rhombohedral Mo5 W2 in R-3m was studied in r2SCAN meta-GGA, where its bulk modulus equals 286 GPa.
Within r2SCAN meta-GGA, alpha-quartz SiO₂ is found to have a bulk modulus of 38 GPa. Experiment gives it a bulk modulus of 36.6 GPa (quartz, isotropic polycrystalline average).
SrIrGe3 in I4mm was studied in r2SCAN meta-GGA, where its bulk modulus equals 95 GPa.
Within r2SCAN meta-GGA, tetragonal Hf1 Zn2 Zr3 in P4/mmm is found to have a bulk modulus of 106 GPa.
Within r2SCAN meta-GGA, La2Au4ZnBi in P-3m1 is found to have a bulk modulus of 80 GPa.
rhombohedral Mg1 Mn1 S8 Sc4 in R3m was studied in r2SCAN meta-GGA, where its bulk modulus equals 76 GPa.
monoclinic C₈H₈Br₂CoN₂S₂ in C2/c was studied in r2SCAN+rVV10, where its bulk modulus equals 19 GPa.
Within r2SCAN meta-GGA, TiMnB in P-62m is found to have a bulk modulus of 194 GPa.
Within r2SCAN meta-GGA, hexagonal Al1 Ba1 Sn1 in P-6m2 is found to have a bulk modulus of 41 GPa.
Within r2SCAN meta-GGA, tetragonal Ga4 Pt3 Y1 in P4/mmm is found to have a bulk modulus of 134 GPa.
ScTi2InN in P4/mmm was studied in r2SCAN meta-GGA, where its bulk modulus equals 136 GPa.
Within r2SCAN meta-GGA, tetragonal Al1 Sc2 Zn2 in P4/mbm is found to have a bulk modulus of 84 GPa.